Formula, System, Theory, Remark, Result
gaseous SiF3(Me-amd), "name: (N,N'-dimethylacetamidinato)trifluorosilane", r2SCAN-D4//ωB97X-D3(BJ), not checked against measurements; the ion is at best metastable, vertical detachment energy (VDE) of the anion 1.36 eV
gaseous BCl3(NH3), name: amminetrichloroboron, ωB97M-V//ωB97X-D3(BJ), not checked against measurements; the ion is at best metastable, vertical electron detachment energy of the weakly bound anionic fragment complex 1.88 eV
gaseous HfF4(NMe3), name: tetrafluoro(trimethylamine)hafnium, r2SCAN-D4//ωB97X-D3(BJ), not checked against measurements; the ion is at best metastable, vertical detachment energy (VDE) of the anion 1.41 eV
gaseous Ru(CO)4(PMe3), name: tetracarbonyl(trimethylphosphine)ruthenium, r2SCAN-D4//ωB97X-D3(BJ), not checked against measurements; the ion is at best metastable, vertical detachment energy (VDE) of the anion 1.59 eV
gaseous 2-C5F8, name: octafluoro-2-pentyne, r2SCAN-D4//ωB97X-D3(BJ), not checked against measurements, vertical detachment energy (VDE) of the anion 2.58 eV
gaseous Mo(EtCp)(CO)2, name: dicarbonyl(ethylcyclopentadienyl)molybdenum, B2GP-PLYP-D3(BJ)//ωB97X-D3(BJ), not checked against measurements; spin-contaminated, vertical detachment energy (VDE) of the anion 2.17 eV
gaseous RuI, name: ruthenium monoiodide, ωB97M-V//ωB97X-D3(BJ), "not checked against measurements; not a one-electron transition, so may not be a spectrum's first strong band; probably a little low, as the bonds to iodine come out too short", vertical detachment energy (VDE) of the anion 1.47 eV
gaseous AlH3(thf), name: trihydrido(tetrahydrofuran)aluminium, B2GP-PLYP-D3(BJ)//ωB97X-D3(BJ), not checked against measurements; the ion is at best metastable, vertical electron detachment energy of the weakly bound anionic fragment complex 1.19 eV
gaseous GeEt3Cl, name: chlorotriethylgermane, PBE0-D3(BJ)//ωB97X-D3(BJ), not checked against measurements; the ion is at best metastable, vertical detachment energy (VDE) of the anion 1.91 eV
gaseous W(OH), name: hydroxotungsten, ωB97M-V//ωB97X-D3(BJ), not checked against measurements, vertical detachment energy (VDE) of the anion 1.21 eV
gaseous Ir(C5Me5)(C2H4)2, name: bis(ethylene)(pentamethylcyclopentadienyl)iridium, B2GP-PLYP-D3(BJ)//ωB97X-D3(BJ), not checked against measurements; more diffuse functions might bind the anion more; the ion is at best metastable, vertical detachment energy (VDE) of the anion 0.12 eV